alpha-Si3N4 (space group P31c), Hf on Si's site, on the 6c site with 4 N neighbours at a mean 1.74 Å
functional: r²SCAN
nearest-neighbour Hf–N distance, charge state -3: 2.06 Å
displacement of Hf from the lattice site in charge state -3: 0.35 Å
nearest-neighbour Hf–N distance, charge state -4: 2.08 Å
displacement of Hf from the lattice site in charge state -4: 0.55 Å

ScAl₇N₈ (space group Cm, No. 8), Hf replacing Sc, alloy with an ordered atomic arrangement
functional: HSE06
nearest-neighbour Hf–N distance, charge state +1: 2.01 Å
displacement of Hf from the lattice site in charge state +1: 0.01 Å
nearest-neighbour Hf–N distance, charge state 0: 2.02 Å
displacement of Hf from the lattice site in charge state 0: 0.12 Å

YAl₃N₄ (space group Cm, No. 8), Hf replacing Y, alloy with an ordered atomic arrangement
functional: DD-RSH-CAM
nearest-neighbour Hf–N distance, charge state +1: 1.99 Å
displacement of Hf from the lattice site in charge state +1: 0.01 Å
nearest-neighbour Hf–N distance, charge state 0: 2.04 Å
displacement of Hf from the lattice site in charge state 0: 0.13 Å

InAl₇N₈ (space group Cm, No. 8), Hf replacing Al, alloy with ordered site occupancy, 4b crystallographic site with 4 adjacent nitrogen atoms, 1.89 Å away on average
functional: r²SCAN
remark: this charge state isn't settled
nearest-neighbour Hf–N distance, charge state 0: 2.04 Å
displacement of Hf from the lattice site in charge state 0: 0.12 Å

h-boron nitride (space group P6₃/mmc, No. 194), Hf replacing B
functional: r²SCAN+rVV10
nearest-neighbour Hf–N distance, charge state +1: 1.92 Å
displacement of Hf from the lattice site in charge state +1: 1.07 Å
nearest-neighbour Hf–N distance, charge state 0: 1.95 Å
displacement of Hf from the lattice site in charge state 0: 1.20 Å
nearest-neighbour Hf–N distance, charge state -1: 2.02 Å
displacement of Hf from the lattice site in charge state -1: 1.29 Å